Formula  Space group  Functional  Shear modulus [GPa]  Young's modulus E [GPa]
Nb1 O5 V1  P4₂/m  r²SCAN  39  97
Fe1 In1 O3  C2/m  r²SCAN  52  140
O2 P1  R3m  r2SCAN+rVV10  32.1  80.4
Cu3 Ga3 S8 Zn2  P4̄  r²SCAN  38  100
As4 Hg3 I2 O12  P1̄  r2SCAN+rVV10  23  59
LiFeP2O7  C2  r2SCAN+U  31  79
Li5 O8 Rh3  R3̄m  r²SCAN  62  159
C2 Cr1 Ti1  P6₃/mmc  r²SCAN  191.5  461
ZnZrN2  I41/amd  r²SCAN  87  226
Mo5O14Cl2  P21  r2SCAN+rVV10  27  59
RaOs2O6  P-1  r²SCAN  72  183
Cs2 Hg1 S1  Fm3̄m  r2SCAN+rVV10  9  24